Calculations on a defect pair of a C-on-O substitution and the O vacancy in alpha-Al2O3 (overall spin moment 0 μB when the defect charge is +2, 1 μB when it is +1, metastable arrangement when it is +1) with r2SCAN (remark: it has rearranged away from the named sites; a lower electronic state was found; such values missed their lab check) yield a relaxation energy (charge +2, from the geometry of charge +1) of 1.92 eV, a Huang Rhys factor (charge +2, from the geometry of charge +1) of 35, an effective phonon energy (charge +2, along the +2/+1 configuration coordinate) of 49 meV, a relaxation energy (charge +1, from the geometry of charge +2) of 3.11 eV, a Huang Rhys factor (charge +1, from the geometry of charge +2) of 59 and an effective phonon energy (charge +1, along the +2/+1 configuration coordinate) of 49 meV.
With HSE06, we obtain for a Se-on-O substitution in monoclinic ZrO2 (O site with 4 Zr ligands, mean bond length 2.21 Å, net spin moment 0 μB when the charge is +6 and 1 μB when it is +5, metastable geometry at charge +6) (remark: it has rearranged away from the named sites; one charge is never the lowest (negative U); an unsure charge correction; such values missed their lab check) a relaxation energy (charge +6, from the geometry of charge +5) of 1.93 eV and a relaxation energy (charge +5, from the geometry of charge +6) of 3.07 eV.
Calculations on C on Si's site next to a vacancy of O in α-quartz SiO2 in P3221 (net spin 0 μB at charge -2 and 1 μB at charge -3, in a metastable form at charge -2) with r2SCAN (remark: it has rearranged away from the named sites; an unsure charge correction; from an extrapolated curve; such values missed their lab check) yield a relaxation energy (charge -3, from the geometry of charge -2) of 3.48 eV.
With HISS, we obtain for a Br-on-O substitution in bixbyite In2O3 in Ia-3 (total magnetic moment 0 μB for q = +3 and 1 μB for q = +2) (remark: a lower electronic state was found; such values missed their lab check) a relaxation energy (charge +3, from the geometry of charge +2) of 2.16 eV, a Huang Rhys factor (charge +3, from the geometry of charge +2) of 55, an effective phonon energy (charge +3, along the +3/+2 configuration coordinate) of 37 meV, a relaxation energy (charge +2, from the geometry of charge +3) of 2.34 eV, a Huang Rhys factor (charge +2, from the geometry of charge +3) of 100 and an effective phonon energy (charge +2, along the +3/+2 configuration coordinate) of 22 meV.
Calculations on a defect pair of a Mg-on-Ga substitution and a Zn-on-Ga substitution in wurtzite GaN (total magnetic moment 2 μB for q = 0 and 1 μB for q = -1) with r2SCAN (remark: depends on the cell's size; such values missed their lab check) yield a relaxation energy (charge 0, from the geometry of charge -1) of 0.16 eV, a Huang Rhys factor (charge 0, from the geometry of charge -1) of 2.0, an effective phonon energy (charge 0, along the 0/-1 configuration coordinate) of 29 meV, a relaxation energy (charge -1, from the geometry of charge 0) of 0.16 eV, a Huang Rhys factor (charge -1, from the geometry of charge 0) of 2.0 and an effective phonon energy (charge -1, along the 0/-1 configuration coordinate) of 32 meV.
Calculations on a defect pair of Au at a substitutional site and an interstitial Cr atom in diamond cubic Si (total magnetic moment 2 μB for q = +1 and 3 μB for q = 0) with HSE06 (remark: may be a broken-symmetry spin state; such values missed their lab check) yield a relaxation energy (charge +1, from the geometry of charge 0) of 0.08 eV, a Huang Rhys factor (charge +1, from the geometry of charge 0) of 2.8, an effective phonon energy (charge +1, along the +1/0 configuration coordinate) of 28 meV, a relaxation energy (charge 0, from the geometry of charge +1) of 0.08 eV, a Huang Rhys factor (charge 0, from the geometry of charge +1) of 2.9 and an effective phonon energy (charge 0, along the +1/0 configuration coordinate) of 28 meV.
With HSE06, we obtain for Bi on Si's site in Si2N2O in Cmc21 (net spin 1 μB at charge -2 and 0 μB at charge -3, in a metastable form at charge -2) (remark: it has rearranged away from the named sites; one charge is never the lowest (negative U); the same atoms are lower as another defect; such values missed their lab check) a relaxation energy (charge -2, from the geometry of charge -3) of 1.05 eV and a relaxation energy (charge -3, from the geometry of charge -2) of 1.97 eV.
With DD-r²SCAN, we obtain for a defect pair of a Sn-on-Ga substitution and the As vacancy in zincblende GaAs (overall spin moment 1 μB when the defect charge is +1, 0 μB when it is 0, metastable arrangement when it is +1) (remark: one charge is never the lowest (negative U); such values missed their lab check) a relaxation energy (charge +1, from the geometry of charge 0) of 0.44 eV and a relaxation energy (charge 0, from the geometry of charge +1) of 0.62 eV.
With DD-r²SCAN, we obtain for a Rh-on-Hf substitution in HfZrO4 in Pc (total magnetic moment 2 μB for q = +1 and 1 μB for q = 0) (remark: such values missed their lab check) a relaxation energy (charge +1, from the geometry of charge 0) of 0.95 eV, a Huang Rhys factor (charge +1, from the geometry of charge 0) of 26, an effective phonon energy (charge +1, along the +1/0 configuration coordinate) of 29 meV, a relaxation energy (charge 0, from the geometry of charge +1) of 1.02 eV, a Huang Rhys factor (charge 0, from the geometry of charge +1) of 29 and an effective phonon energy (charge 0, along the +1/0 configuration coordinate) of 29 meV.
Calculations on a Se-on-O substitution in β-Ga2O3 in C2/m (O site, CN = 3 (Ga), d_avg = 1.91 Å, M = 0 μB (q = +2), 1 μB (q = +1)) with r2SCAN (remark: a lower electronic state was found; one charge is never the lowest (negative U); from an extrapolated curve; such values missed their lab check) yield a relaxation energy (charge +1, from the geometry of charge +2) of 2.17 eV.
With DD-r²SCAN, we obtain for a defect pair of an Al-on-Si substitution and the C vacancy in 4H-SiC (at the hexagonal Si site and the quasi-cubic C site, total magnetic moment 0 μB (charge -1) and 1 μB (charge -2), metastable state of charge -1) (remark: the spin is unsure; a lower electronic state was found; such values missed their lab check) a relaxation energy (charge -1, from the geometry of charge -2) of 0.57 eV, a Huang Rhys factor (charge -1, from the geometry of charge -2) of 15, an effective phonon energy (charge -1, along the -1/-2 configuration coordinate) of 34 meV, a relaxation energy (charge -2, from the geometry of charge -1) of 0.57 eV, a Huang Rhys factor (charge -2, from the geometry of charge -1) of 14 and an effective phonon energy (charge -2, along the -1/-2 configuration coordinate) of 35 meV.
With HSE06, we obtain for a Cr-on-Al substitution in rhombohedral perovskite LaAlO3 (total magnetic moment 1 μB for q = +2 and 2 μB for q = +1) (remark: such values missed their lab check) a relaxation energy (charge +2, from the geometry of charge +1) of 0.83 eV, a Huang Rhys factor (charge +2, from the geometry of charge +1) of 16, an effective phonon energy (charge +2, along the +2/+1 configuration coordinate) of 42 meV, a relaxation energy (charge +1, from the geometry of charge +2) of 0.89 eV, a Huang Rhys factor (charge +1, from the geometry of charge +2) of 17 and an effective phonon energy (charge +1, along the +2/+1 configuration coordinate) of 43 meV.